## Pb2SeS3 in Pm
HSE06 hybrid DFT results
volumetric mass density: 5.639 g/cm³
avg. NN distance rNN: 2.353 angstrom
lattice constant a: 5.312 angstrom
b-axis lattice constant: 4.422 angstrom
lattice parameter c: 7.396 angstrom
interaxial angle β in the conventional cell: 92.20 °

## YIn2ScO6 in P1, on the lattice of La2YScO6
DFT (PBEsol) results
calculated bandgap: 1.67 eV

## WSSe in C2/m
r²SCAN+rVV10 results
lowest zone-center optical phonon frequency (negative if imaginary): -201.7 cm-1

## NbSnSe2 in P-6m2
MACE-MPA-0 (machine-learned potential) results
V/N: 24.3 Å^3/atom